In2Al2CdMgS8 in Imm2; r2SCAN meta-GGA; E_mix (ref. MgCdIn4S8 and MgCdAl4S8, both F-43m): 18.66 meV/atom